DFT results

Formula, Symmetry, Case, Functional, Result
Ag2BeSnTe4, I-42m, interstitial C, r2SCAN+rVV10, binding energy E_b of one inserted C atom -3.69 eV; relaxation volume of one C interstitial 6.5 Å3; M_tot(host cell + one C atom) − M_tot(host cell) 0.00 μB
magnesium indium fluoride (MgInF5), C2/c, (10-2) facet, r2SCAN, surface energy σ 0.6 J/m2
calcium cadmium niobium oxide (Ca7CdNb16O32), Cm, -, r2SCANh, theoretical band-gap energy 1.6 eV
AgCd2InS4, Cm, -, r2SCAN, electronic contribution to the dielectric constant from r2SCAN 6.14
rutile WO2, P42/mnm, (210) surface, r2SCAN, surface energy σ 1.7 J/m2
copper magnesium tin telluride (Cu2MgSnTe4), I-42m, -, HSE06, theoretical E_g (direct) 0.89 eV; theoretical band gap including spin-orbit coupling 0.67 eV
vanadium carbide (V3C2), Cmcm, -, r2SCAN, density 6.06 g cm⁻³; energy above the convex hull of competing phases 27 meV per atom; cohesive energy of the solid 6.44 eV/atom; density of states at the Fermi energy 0.45 per eV per atom
lithium aluminum molybdate, P-1, -, "r2SCAN+rVV10, averaged at 300 K", average effective mass of holes 7.91 m_e